When a neutral Al vacancy (site 2 of 2) in Co2NiCuAl4 (space group Amm2) (32-atom cell) is calculated with HISS, the density of states within about 0.4 eV of the Fermi level is 0.296 states/eV per atom.